Simulation summary

gallium nitride, H$_{\mathrm{i}}$-Li$_{\mathrm{Ga}}$ pair, charge 0, spin 1/2, about Cs symmetry, nucleus: Li with 4 N at 1.89 to 2.39 Å, 1 H at 1.90 Å and 3 Ga at 2.59 to 2.69 Å, part of the defect, 2.12 Å from the atom with the most spin
functional: HSE
⁷Li principal hyperfine coupling constant of smallest magnitude: -1.61 MHz
A(⁷Li) principal value (middle in magnitude): -1.99 MHz
⁷Li principal hyperfine coupling constant of largest magnitude: 9.97 MHz